DFT results

According to r2SCAN+rVV10, pseudomorphic Mo on bare cubic TaN(100) (remark: this method missed its lab check on wetting; depends on the slab's thickness, as the crystal is unstable; includes a change of the substrate itself; a soft, vacancy-free slab, unlike the real crystal) has an energy cost per atom of growing monolayer 2 from strain-free bulk metal of -0.50 eV.